DFT results

## Pb4SeSnTe4 in #160
PET-OMAD-S (machine-learned potential) results
shear modulus (Hill average): 20.32 GPa
Young's modulus (Hill average): 52.56 GPa
elastic constant C11: 69.99 GPa
elastic constant C12: 22.47 GPa
elastic constant C13: 36.04 GPa
elastic constant C33: 52.48 GPa

## Sn4S5Se2Te in Cm
DFT-HSE06 results
theoretical band gap: 0.76 eV

## ZnSiO3 (zinc metasilicate) in #155, Ga atom occupying a Si lattice site (Ga_Si), 25% Ga-doped
DFT-PBE results
lattice constant a: 5.004 Å
lattice constant c: 13.15 Å
mean distance from the doped site to its 6 nearest neighbours: 2.025 Å
change in volume per atom: 3.388 %

## NbP4Ta in #8, (010) surface, film thickness 4.9 Å
DFT-PBEsol results
work function: 4.43 eV

## Ge3N8Si3 in #6, neutral Si vacancy defect (v_Si) (site 1 of 3), 28-atom simulation cell
rev-vdW-DF2 results
net spin moment of the cell: 3.999 μB
largest spin moment on one atom: 0.654 μB

## orthorhombic copper germanium selenide, (010) surface, film thickness 11.9 Å
PET-MAD-S 1.6 (machine-learned potential) results
surface energy: 0.31 J/m²

## HgS2Zn in #156, Al atom occupying a Hg lattice site (Al_Hg) (site 2 of 3), 1/9 substitution
DFT (LDA) results
remark: doubtful
net spin moment of the cell: 0.000 μB
largest spin moment on one atom: 0.000 μB

## BaSr3 in #225
r²SCAN+SOC results
density of states within about 0.4 eV of the Fermi level: 1.409 states/eV per atom

## MoSe2 (molybdenum diselenide), freestanding sheet
DFT-PBEsol results
theoretical widest gap near the Fermi level: 1.581 eV
theoretical gap between filled and empty levels: 1.581 eV

## ScInN2 in P3m1, (11-20) surface, 3.5 Å film
DFT-PBEsol results
electron affinity: 2.97 eV

## AlF3 (aluminum fluoride) in #63, Si atom occupying an Al lattice site (Si_Al) (site 1 of 2), 1/6 substitution
DFT-PBE results
lattice constant a: 7.088 Å
lattice constant b: 12.34 Å
lattice constant c: 7.336 Å
mean distance from the doped site to its 6 nearest neighbours: 1.894 Å
change in volume per atom: 2.304 %

## Ni in Fm-3m
DFT-PBEsol results
remark: doubtful: the average over energy may be far from the value at the Fermi level itself, and can even change the other way
density of states within about 0.4 eV of the Fermi level: 1.508 states/eV per atom

## Ga2SeTe, freestanding sheet
DFT-PBEsol results
lattice constant a: 3.907 Å
mean distance to the nearest neighbour: 2.504 Å
height between the outermost atoms: 4.893 Å
mean distance from Se to its 3 nearest neighbours: 2.515 Å

## hexagonal CdH2O2, neutral Cd vacancy defect (v_Cd), (0001) biaxial strain ε = -1.6% (indexed on the ordered crystal's axes), 45 atoms per cell, elemental reference states
rSCAN results
remark: doubtful: it includes the strain energy of another functional's geometry
formation energy: 5.53 eV

## AgAl6AuLa2 in #35, Pb atom occupying an Al lattice site (Pb_Al) (next to 1 Ag and 4 Al), 1/18 substitution
PET-OMAD-S (machine-learned potential) results
substitution energy: 0.44 eV

## BaCeF2O2 in #160
SevenNet-l3i5 (machine-learned potential) results
lowest optical phonon at the zone centre (negative if imaginary): 58.44 cm⁻¹

## S4Sn3Te4Ti in #160
DFT-PBEsol results
density of states within about 0.4 eV of the Fermi level: 0.411 states/eV per atom

## GePb in #216, (110) surface, film thickness 4.6 Å
AM05 results
remark: doubtful: it includes the strain energy of another functional's geometry
surface energy: 0.45 J/m²

## Zr3CN2 in P-3m1
DFT-PBE results
density of states within about 0.2 eV of the Fermi level: 0.310 states/eV per atom

## Fe5Ni in #65, (010) surface, film thickness 5.9 Å
DFT-PBE results
magnetic moment: 2.31 μB per atom

## jadeite (AlNaO6Si2) in #15
MS2 results
theoretical widest gap near the Fermi level: 5.631 eV
theoretical gap between filled and empty levels: 5.631 eV

## Ni3PdPt4Si8 in #6
DFT-PBEsol results
mean distance from Ni to its 10 nearest neighbours: 2.544 Å
mean distance from Pd to its 10 nearest neighbours: 2.654 Å

## MgO4Zn3 in #38, (010) surface, film thickness 11.7 Å
DFT-PBEsol results
electron affinity: 5.88 eV

## Rb2S3 (rubidium trisulfide) in #36, (100) surface, film thickness 11.3 Å
DFT-PBE results
surface energy: 0.20 J/m²

## tetragonal TlInTe2 in I4/mcm, (100) surface, 12.6 Å film
DFT-r2SCAN results
theoretical smallest direct gap: 1.213 eV

## HgSe2Sn in #8
PBE+D3(BJ) results
volume: 26.3 Å³ per atom

## chalcopyrite lithium indium diselenide, (110) surface, film thickness 6.3 Å
revTPSS results
electron affinity: 3.74 eV

## CGeSi2 in #156, neutral Ge vacancy defect (v_Ge) (site 3 of 3), supercell size: 36 atoms, reference: pure elements
DFT-PBE results
remark: doubtful
formation energy: -1.31 eV

## YCl (yttrium monochloride), S atom occupying a Cl lattice site (S_Cl) in a sheet, 25% S-doped
DFT-PBEsol results
density of states within about 0.4 eV of the Fermi level: 0.897 states/eV per atom

## Fe2Ni, (10-10)-oriented film, ~10 Å thick ({211} of the parent cubic lattice)
DFT-PBE results
work function: 4.22 eV

## 2H-GeSi
PET-OMAD-S (machine-learned potential) results
energy of mixing from Si and Ge in the P63/mmc structure: 11.94 meV/atom

## AsB2Sb in #160, neutral As vacancy defect (v_As), 28-atom simulation cell
DFT-PBE results
mean outward shift of the defect site's first shell of neighbours: 0.232 Å
largest shift of a host atom: 0.318 Å